{"formula": "OH⁻ attack on the germanium model cluster GeH2(GeH3)-H in water with cleavage of the Ge–H bond", "case": "microsolvated by 3 additional H2O, c(etchant) = 1 mol/L, direct path without an adduct", "xc": "LC-ωPBE-D3(BJ)/SMD//B3LYP-D4", "remark": "this method missed its lab check; the change with temperature is unreliable; rough, as its top isn't a saddle; ωB97M-V's barriers for Ge and SiGe are far above those from measured etch rates", "log10 of the Eyring rate per bond in s⁻¹ (80 °C, 1 mol/L of etchant)": -8.1}